First-principles data

HSE06 hybrid DFT run on orthorhombic ScCoC2 [Amm2], at the lattice parameters of YCoC2 finished: calculated Eg = 0.00 eV
DFT (PBEsol) run on ZnO2 [Pa-3], -4.5% biaxial strain in the (001) plane finished: V/N = 9.2 Å^3/atom
DFT (PBEsol) run on rhombohedral CdPbF6 [R-3] (remark: without LO-TO splitting) finished: ω_max(Γ) = 521 cm⁻¹
MGGAC run on TiO [P-62m], -1.6% biaxial strain in the (10-10) plane finished: DOS near EF (about ±0.2 eV) = 0.087 states/eV per atom
optB88-vdW run on Ti4Ta4Se3S [I4mm] (remark: doubtful: it includes the strain energy of another functional's geometry) finished: enthalpy of formation = -0.82 eV per atom
r2SCAN meta-GGA run on tetragonal V3Rh2Pt [P4/mmm] finished: V/N = 13.6 Å^3/atom
r2SCAN meta-GGA run on rhombohedral ordered In1.5Al0.5Se3 [R3], at the lattice parameters of In3AlS6 finished: average nearest-neighbor distance = 2.476 Å, avg. NN distance at the Se site (4 neighbors) = 2.591 Å
DFT (PBEsol) run on monoclinic HgSnZn2Te4 [C2/m] finished: lowest ω_opt(Γ) (< 0 if imaginary) = 35.72 cm⁻¹
r2SCAN meta-GGA run on orthorhombic TaCuAl [Imma] finished: e-ph coupling constant = 0.265, electron mean free path λ (300 K) = 6.922 nm
HISS run on KFe2IO6 [R3] (remark: doubtful) finished: hole conductivity effective mass (directional harmonic mean) = 1.828 mₑ
DFT (PBEsol) run on tetragonal Ti6IrPd [I4/mmm] finished: DOS near EF (about ±0.2 eV) = 1.148 states/eV per atom, G_Hill = 66.89 GPa, Hill-averaged Young's modulus = 175.4 GPa, C11 = 247.9 GPa, C12 = 102.8 GPa, C13 = 124.7 GPa
PBE0 run on rhombohedral RbMgZnBO3Br2 [R3] finished: lowest ω_opt(Γ) (< 0 if imaginary) = 35.23 cm⁻¹
DFT (PBEsol) run on orthorhombic LaCu4Ga [Cmmm] finished: bulk modulus B = 111 GPa
HSE03 run on cubic RhSi2 [Fm-3m] finished: DOS near EF (about ±0.4 eV) = 0.256 states/eV per atom
r²SCAN+D3(BJ) run on monoclinic Hf2GeS4Se2 [Cm], -1% [010] uniaxial strain finished: total energy per atom referenced to zero strain = 0.986 meV/atom, applied uniaxial stress (σ > 0 for tension) = -1.362 GPa
PBEsol on HSE06 bands with spin–orbit coupling run on tetragonal ordered In0.5Al0.5Sb [P-4m2], under 3 GPa pressure finished: electron mobility averaged over all directions at 300 K = 640.3 cm² V⁻¹ s⁻¹, μe in the basal plane at 300 K = 534.4 cm² V⁻¹ s⁻¹, mobility of electrons parallel to the c axis at T = 300 K = 852.1 cm² V⁻¹ s⁻¹, directionally averaged hole mobility at 300 K = 835.8 cm² V⁻¹ s⁻¹, hole mobility in the ab plane at 300 K = 912.7 cm² V⁻¹ s⁻¹, μh (∥ c, 300 K) = 681.9 cm² V⁻¹ s⁻¹; vs expt.: In0.5Al0.5Sb (alloy, F-43m) at ambient pressure: hole mobility = 80 cm²/(V s) (298 K); In0.5Al0.5Sb (alloy, F-43m): hole mobility = 80 cm²/(V s) (298 K, p-type)
vdW-DF3-opt2 run on tetragonal La4Ag3Zn [P4/mmm] finished: DOS near EF (about ±0.2 eV) = 1.038 states/eV per atom
HSE06 hybrid DFT run on tetragonal SrPdZn3 [I4mm] finished: enthalpy of formation = -0.42 eV per atom
r2SCAN meta-GGA run on Co2NiAl3 [C2/m], -3% biaxial strain in the (001) plane finished: DOS near EF (about ±0.2 eV) = 0.384 states/eV per atom, total energy per atom referenced to zero strain = 19.62 meV/atom, ⟨σ∥⟩ (tension positive) = -9.184 GPa
HSE06 hybrid DFT run on tetragonal ordered CoPt4Zn0.5Cd0.5 [I4/mmm] finished: DOS near EF (about ±0.4 eV) = 0.361 states/eV per atom, spin polarisation near the Fermi level = -4.38 %, largest local spin magnetic moment μ_spin = 2.462 μ_B
DFT (PBEsol) run on cubic Ni3Ag [Pm-3m] finished: DOS near EF (about ±0.2 eV) = 1.433 states/eV per atom, average Fermi velocity = 2.375 10⁵ m/s, spin polarisation near the Fermi level = -68.94 %, G_Hill = 79.39 GPa, Hill-averaged Young's modulus = 209.0 GPa, C11 = 252.2 GPa
DD-r²SCANH run on defect chalcopyrite MnGa2S4 finished: magnetic moment per atom = 0.71 Bohr magnetons per atom
optPBE-vdW run on Mn2GaSi [P4/mmm], on the lattice of Mn2AlSi finished: magnetic moment per atom = 0.63 Bohr magnetons per atom
MS1 run on orthorhombic ordered Ga0.5Al0.5Sb [Pmc21] finished: hole conductivity effective mass (directional harmonic mean) = 0.140 mₑ